KCu$_3$O$_4$ in No. 65 was studied in DFT (r2SCAN), where its elastic shear modulus equals 32 GPa and its Young's modulus E equals 81 GPa.

Cr2O(PO4) in C2/c was studied in r²SCAN+U+rVV10, where its elastic shear modulus equals 80 GPa and its Young's modulus E equals 207 GPa.

Within r²SCAN+rVV10, Na$_4$SiO$_4$ (sodium orthosilicate) in No. 2 is found to have an elastic shear modulus of 36 GPa and a Young's modulus E of 91 GPa.

Within r²SCAN+rVV10, Ti$_2$Ge in No. 194 is found to have an elastic shear modulus of 86 GPa and a Young's modulus E of 213 GPa.

Within DFT (r2SCAN), La$_4$Pt$_3$Ga in No. 25 is found to have an elastic shear modulus of 20 GPa and a Young's modulus E of 55 GPa.

Zr$_2$CuSb$_3$ in No. 115 was studied in DFT (r2SCAN), where its elastic shear modulus equals 48 GPa and its Young's modulus E equals 124 GPa.

Hg$_3$TeS$_2$ in No. 44 was studied in r²SCAN+rVV10, where its elastic shear modulus equals 12 GPa and its Young's modulus E equals 34 GPa.

Zr$_5$CN$_4$ in No. 166 was studied in DFT (r2SCAN), where its elastic shear modulus equals 165 GPa and its Young's modulus E equals 408 GPa.

Within DFT (r2SCAN), LaNi$_4$Sb$_3$O$_{12}$ in No. 1 is found to have an elastic shear modulus of 66 GPa and a Young's modulus E of 168 GPa.

Within DFT (r2SCAN), Ca$_3$MgIn$_2$ in No. 65 is found to have an elastic shear modulus of 21 GPa and a Young's modulus E of 52 GPa.

Within r²SCAN+rVV10, MgTe$_2$O$_5$ in No. 60 is found to have an elastic shear modulus of 42 GPa and a Young's modulus E of 104 GPa.

Within DFT (r2SCAN), Co7SnSi16 in Fm-3m is found to have an elastic shear modulus of 69 GPa and a Young's modulus E of 183 GPa.

YZnGe in No. 194 was studied in DFT (r2SCAN), where its elastic shear modulus equals 62 GPa and its Young's modulus E equals 150 GPa.

Within r²SCAN+rVV10, chalcopyrite AuInTe$_2$ is found to have an elastic shear modulus of 15 GPa and a Young's modulus E of 42 GPa.

Li$_2$Sr$_3$Sn$_5$ in No. 127 was studied in DFT (r2SCAN), where its elastic shear modulus equals 18 GPa and its Young's modulus E equals 47 GPa.

AlB2-type niobium diboride was studied in DFT (r2SCAN), where its elastic shear modulus equals 209 GPa and its Young's modulus E equals 508 GPa. In experiments on it, the Young's modulus is 630 GPa.

Mg$_2$Cd$_2$Te$_3$S in No. 5 was studied in r²SCAN+rVV10, where its elastic shear modulus equals 14 GPa and its Young's modulus E equals 39 GPa.

Ba$_3$Fe$_2$WO$_9$ in No. 186 was studied in DFT (r2SCAN), where its elastic shear modulus equals 58 GPa and its Young's modulus E equals 152 GPa.

Within DFT (r2SCAN), Pt2Te3 in R-3m is found to have an elastic shear modulus of 29 GPa and a Young's modulus E of 72 GPa.

Ti2WGa in Fm-3m was studied in DFT (r2SCAN), where its elastic shear modulus equals 66 GPa and its Young's modulus E equals 175 GPa.

Th$_2$Hg in No. 140 was studied in DFT (r2SCAN), where its elastic shear modulus equals 27 GPa and its Young's modulus E equals 72 GPa.

tetragonal SiS2 in I-42d was studied in r²SCAN+rVV10, where its elastic shear modulus equals 23 GPa and its Young's modulus E equals 56 GPa.

Within DFT (r2SCAN), AcMgGa$_2$ in No. 62 is found to have an elastic shear modulus of 40 GPa and a Young's modulus E of 97 GPa.

Within r²SCAN+rVV10, Ag2MgSnTe4 in I-42m is found to have an elastic shear modulus of 12 GPa and a Young's modulus E of 33 GPa.